When YPt7Al4 [I4/mmm, No. 139] is calculated with r2SCAN, the volume is 15.3 Å³ per atom.
We ran r2SCAN on Pt2Au2IrO5 [P4_2/mmc, No. 131] and found that its volume is 13.4 Å³ per atom.
When LaMnAsTe [Pmmn] is calculated with r²SCAN+rVV10, the volume is 27.5 Å³ per atom.
When Sc2GaTiO5 [Cm, No. 8] is calculated with r²SCAN+U, the volume is 13.7 Å³ per atom.
When AlWO5 [P4/nmm, No. 129] is calculated with r²SCAN+rVV10, the volume is 12.6 Å³ per atom.
When ReFeNi2 [C2/m] is calculated with r2SCAN, the volume is 12.1 Å³ per atom.
When NbGe2 [Cmcm, No. 63] is calculated with r2SCAN, the volume is 16.8 Å³ per atom.
When Y2BeSi2 [C2/m, No. 12] is calculated with r2SCAN, the volume is 19.0 Å³ per atom.